r2SCAN+rVV10 gives BiIn in No. 129 a reflectance (450 nm) of 61 %, a reflectance (550 nm) of 73 %, a reflectance (633 nm) of 75 % and a reflectance (650 nm) of 74 %.
r2SCAN+rVV10 gives I₂La₂Te in No. 166 a reflectance (450 nm) of 11 %, a reflectance (550 nm) of 21 %, a reflectance (633 nm) of 29 % and a reflectance (650 nm) of 34 %.
r2SCAN gives BaNbO₆Te in No. 163 a reflectance (450 nm) of 5 %, a reflectance (550 nm) of 18 %, a reflectance (633 nm) of 24 % and a reflectance (650 nm) of 24 %.
r2SCAN gives CGaY₃ in No. 74 a reflectance (450 nm) of 48 %, a reflectance (550 nm) of 41 %, a reflectance (633 nm) of 47 % and a reflectance (650 nm) of 48 %.
r2SCAN predicts that HfIrPdAl in F-43m has a reflectance (450 nm) of 33 %, a reflectance (550 nm) of 37 %, a reflectance (633 nm) of 46 % and a reflectance (650 nm) of 45 %.
r2SCAN predicts that AuGaNbZn in No. 47 has a reflectance (450 nm) of 44 %, a reflectance (550 nm) of 42 %, a reflectance (633 nm) of 43 % and a reflectance (650 nm) of 43 %.
r2SCAN gives La2NiPd3Ga2 in P3m1 a reflectance (450 nm) of 43 %, a reflectance (550 nm) of 49 %, a reflectance (633 nm) of 47 % and a reflectance (650 nm) of 48 %.
r2SCAN gives Ag₈AlCa₃ in No. 160 a reflectance (450 nm) of 60 %, a reflectance (550 nm) of 70 %, a reflectance (633 nm) of 75 % and a reflectance (650 nm) of 76 %.
r2SCAN gives PdSb₅Ti₁₀ in No. 97 a reflectance (450 nm) of 42 %, a reflectance (550 nm) of 40 %, a reflectance (633 nm) of 47 % and a reflectance (650 nm) of 49 %.
r2SCAN predicts that NaCl-type HgSe has a reflectance (450 nm) of 52 %, a reflectance (550 nm) of 46 %, a reflectance (633 nm) of 39 % and a reflectance (650 nm) of 36 %.
r2SCAN predicts that Al₅Ba₅Pb in No. 187 has a reflectance (450 nm) of 49 %, a reflectance (550 nm) of 49 %, a reflectance (633 nm) of 52 % and a reflectance (650 nm) of 52 %.
r2SCAN gives LaPd4CuSb2 in R-3m a reflectance (450 nm) of 45 %, a reflectance (550 nm) of 45 %, a reflectance (633 nm) of 53 % and a reflectance (650 nm) of 55 %.